Computed values

low-density non-crystalline InGaZnO4 (mass density 4.75 g/cm³), interstitial H (charge 0; as H on metal; nearest metals Zn at 1.8 Å, Zn at 1.8 Å, In at 2.7 Å, Ga at 2.9 Å and In at 3.1 Å) by LAK on r²SCAN geometries (remark: not checked against measurements; a learned potential made the glass; the structure isn't a minimum in HSE06; this form is never the stable one in HSE06) -> standard deviation of the whole ESR pattern from In, Ga and H hyperfine splittings 15.4 mT, standard deviation of the whole ESR pattern from In, Ga and H hyperfine splittings (without the nucleus that adds most) 8.4 mT, participation ratio of the spin (as a share of a cell of about 170 atoms) 0.049